Simulation summary

We ran LAK ΔSCF on r²SCAN geometries on an O atom (of a hydroxyl; neighbours Zn at 2.08 Å (which has 4 O), Zn at 2.11 Å (4 O), In at 2.13 Å (5 O); H at 0.988 Å; 0.99 Å from the defect) at interstitial H (charge +1; as a hydroxyl; nearest metals Zn at 2.4 Å, Zn at 2.6 Å, Ga at 2.6 Å, In at 2.8 Å and Ga at 2.8 Å) in amorphous In-Ga-Zn-O (In:Ga:Zn = 1:1:2) (remark: a learned potential made the glass; without the cell's charged background, about 0.2 eV higher per unit of positive charge) and found that its O 1s core-level binding energy shift relative to the O average in the defect-free film is 1.74 eV.
We ran rev-vdW-DF2//r²SCAN+rVV10 on the reaction 1/2 Cl2(g) → Cl(surface) on originally adsorbate-free diamond(100) with rows of non-buckled dimers in 2×1 order, with 11.9 Cl nm⁻² added by adsorption (lateral cell area of 1.01 nm²) (remark: r2SCAN+rVV10 missed its lab check on metals; r2SCAN+rVV10's magnetism here may be an artefact) and found that its mean energy of reaction for building up this coverage from zero is -1.28 eV and its average reaction energy from 7.9 per nm² to this coverage is 0.21 eV.
When an O atom (bonded to 2 Ga and 1 Zn; to 2 Ga and 2 Zn without the defect; 2.82 Å from the defect) at an O vacancy holding one H (charge -1; as H on metal; the missing O was bonded to 1 In, 1 Ga and 1 Zn; nearest metals Ga at 1.6 Å, Zn at 1.7 Å, In at 2.5 Å, Zn at 3.2 Å and Ga at 3.2 Å) in amorphous In-Ga-Zn-O (In:Ga:Zn = 1:2:1) is calculated with DFT-r2SCAN (remark: such values missed their lab check; a learned potential made the glass; metals trap two of the electrons, and in HSE06 such forms are almost never as stable as charge +1), the ¹⁷O quadrupolar coupling constant C_Q is 4.56 MHz and the η (EFG) is 0.61.
When Cr on In's site in zinc-blende InP (F-43m) (net spin 2 μB at charge +1 and 3 μB at charge 0) is calculated with DD-r²SCAN (remark: may be a broken-symmetry spin state; such barriers missed their lab check, and real ones can be far lower), the Marcus barrier for conduction-band electron capture by the +1 charge state is 1.17 eV, the height of the crossing point above the initial-state minimum in the configuration coordinate diagram, hole capture at q = 0 is 0.04 eV and the Marcus-theory energy barrier to hole capture, initial charge 0 is 0.02 eV.
We ran BEEF-vdW on rev-vdW-DF2 geometries on an ordered monolayer of the sulfonic acid C4H10O3S (R-SO3H → RSO3* + H*, R = butyl, H* on a surface anion) on bare RuO2(110) (3.4 molecules per nm², 2 per cell) (remark: not checked against measurements; r2SCAN+rVV10's magnetism here may be an artefact; without spin, though the layer may be magnetic) and found that its SAM formation energy per molecule vs the unfunctionalized surface and gas-phase precursor (negative if exothermic) is -2.32 eV.
When one impact of a neutral 25 eV Ar atom on chlorinated m-HfO₂(1̄11) with 2.3 on-top Cl and 6.9 bridge-site Cl per nm² (θi = 0°, aim point 0.1 Å off the centre of the largest gap between the top atoms, impact parameters 0.14 Å to O (0.6 Å below the top) and 1.89 Å to Hf (0.1 Å below the top), T = 0 K, depth zero at the host's topmost atom and positive inward) is calculated with r²SCAN molecular dynamics (remark: one trajectory, not a mean), the distance from the impinging particle to its closest neighbor after 39.9 fs of simulation time is 1.76 angstrom, the distance from the impinging particle to its closest neighbor after 41.8 fs of simulation time is 1.74 angstrom, the distance from the impinging particle to its closest neighbor after 86.1 fs of simulation time is 2.33 angstrom, the distance from the impinging particle to its closest neighbor after 158.7 fs of simulation time is 2.95 angstrom, the distance from the impinging particle to its closest neighbor after 221.7 fs of simulation time is 3.44 angstrom and the distance from the impinging particle to its closest neighbor after 263.7 fs of simulation time is 4.13 angstrom.
We ran PBEsol ΔSCF on r²SCAN+rVV10 geometries on an O atom (in C5MoO5; bonded to C; one of 5 alike) of reacted Mo(CO)6 (split into C5MoO5 (on O) and CO (on W)) on (110) surface of tungsten with a 2×1 superstructure of oxygen in threefold hollows at half-monolayer coverage (coverage 0.88 × 10¹⁴ cm⁻²) (remark: not checked against measurements; other products may be lower) and found that its O 1s XPS chemical shift (work function of the adsorbate-free surface added) from O bound to C in gas-phase molybdenum hexacarbonyl is -2.14 eV.
We ran ωB97M-V/C-PCM//B3LYP-D4 on the oxidative attack of aqueous H₂O₂, together with HCl, on the Si–Ge bond of the SiGe model cluster Si(GeH₃)₃-GeH₃ (microsolvated by 3 additional waters, 1 M etchant with its components preassociated, oxidation in a single step) (remark: this method missed its lab check; the change with temperature is unreliable; probably too high, as this functional overestimates saddles with a long O-O bond; ωB97M-V's barriers for Ge and SiGe are far above those from measured etch rates) and found that its log10 of the Eyring rate constant per bond (s⁻¹) at 80 °C and 1 M preassociated etchant is -11.8.
When a Ga atom (bonded to 4 O; 1.93 Å from the defect) at an O vacancy (charge 0; the missing O was bonded to 3 Ga; nearest metals Ga at 1.5 Å, Ga at 1.7 Å, Ga at 1.9 Å, Ga at 3.6 Å and Ga at 3.6 Å) in non-crystalline In-Ga oxide of metal composition In:Ga = 1:5 is calculated with HSE06 on r²SCAN geometries (remark: such values missed their lab check; a learned potential made the glass), the NQCC C_Q for Ga-71 is -24.8 MHz.
We ran DFT-r2SCAN on an ordered alloy with Mn on 1 of 8 Ga sites in GaAs (F-43m) (neutral Ga7MnAs8 cell of symmetry F-43m, in tension along [111], other stresses relaxed) and found that its energy relative to the unstrained structure at 15% tensile strain is 149.6 meV per atom, its energy relative to the unstrained structure at 16.6% tensile strain is 176.7 meV per atom, its energy relative to the unstrained structure at 17.5% tensile strain is 192.5 meV per atom, its energy relative to the unstrained structure at 18.8% tensile strain is 213.5 meV per atom and its energy relative to the unstrained structure at 20% tensile strain is 230.4 meV per atom.
We ran PBE0-D4//rev-vdW-DF2 on solid Fe(C17H23)2 (C17H23 has SMILES CC(C)(C)c1c[c-](C(C)(C)C)c2ccccc12) (P21/c molecular crystal with 4 formula units in the primitive unit cell) (remark: the same calculation in rev-vdW-DF2 missed its lab check on differences between like compounds) and found that its E_sub (no ZPE or thermal corrections) is 125.1 kJ/mol, its sublimation enthalpy at 298 K from the static energy with a −2RT correction is 120.2 kJ/mol and its ΔE_disp (D4 part of the static sublimation energy) is 153.3 kJ/mol.
We ran HSE06 on r²SCAN geometries on an In atom (bonded to 5 O and 1 H; to 6 O without the defect; 2.09 Å from the defect) at interstitial H (charge -1; as H on metal; nearest metals In at 1.7 Å, In at 2.1 Å, In at 2.9 Å, Ga at 3.0 Å and In at 3.6 Å) in amorphous In-Ga oxide (In:Ga = 3:1) (remark: such values missed their lab check, which had only other elements; a learned potential made the glass; usually not the lowest form at this charge; includes a lasting rearrangement of the glass) and found that its ¹¹⁵In quadrupolar coupling constant C_Q is 203 MHz.